Computed values

Q: What does r²SCAN+rVV10 give for a top Zr atom (originally bonded to 6 F) carrying 1 CO on amorphous-phase ZrF$_{4}$ (in-plane supercell area: 1.39 nm2) (remark: one site of one small amorphous model)?
A: The Bader charge on Zr is 2.88 e, the Q$_{Bader}$(ligands, total) is 0.06 e, the Zr atom outward displacement is 0.03 Å, the shortest Zr–surface bond length is 2.04 Å and the number of remaining Zr–surface bonds is 5.